crystal; symmetry; case; functional; remark; result
In3NAsSb; P3m1; -; PBEsol; -; bulk modulus 57 GPa
Sr3FeO; Pm-3m; -; PBEsol; -; magnetic moment 0.47 μB/atom
Hf2ZrS2Se4; C2/m; -3% biaxial strain in the (001) plane; HSE06+D3(BJ); -; calculated band gap 0.53 eV
Cd3Be2S4Te; R3m; -; PBEsol; without LO-TO splitting; highest zone-center phonon 612 cm-1
ScInAlN3; P-3m1; -; DD-r²SCANH; -; calculated smallest direct gap 2.794 eV
W2Al; I4/mmm; -; MACE-MPA-0 (machine-learned potential); -; "elastic constant C44 79.36 GPa; Poisson's ratio (Hill average) 0.338; longitudinal speed of sound in a polycrystal 5.076 km/s; transverse speed of sound in a polycrystal 2.508 km/s; elastic Debye temperature 336.6 K"
β-beryllium monoxide; -; +0.5% uniaxial strain along [001]; PBEsol; -; "energy relative to the unstrained cell 0.167 meV/atom; uniaxial stress, positive in tension 2.002 GPa"
L12 Pt3Ni; -; +2.25% shear strain between [110] and [001]; HSE06; doubtful: the cells may be in different spin or electronic states, so their differences needn't come from the stated change; energy relative to the unstrained cell -123.4 meV/atom
MgAgGaSe3; Cm; -; LDA; doubtful: it includes the strain energy of another functional's geometry; formation energy -0.64 eV/atom
CaZn2Al2; Fmmm; -; SOGGA; -; density of states within about 0.4 eV of the Fermi level 0.352 states/eV per atom
Li2Tl2STe2Se; C2; -; HSE06; -; "highest zone-centre vibration of the computed cell 348.7 cm⁻¹; energy of mixing from Li2Tl2STe3 and Li2Tl2SSe3 in the C2 structure 5.998 meV/atom"
CoMoN2; P63mc; -; HSE06; -; calculated band gap 0.00 eV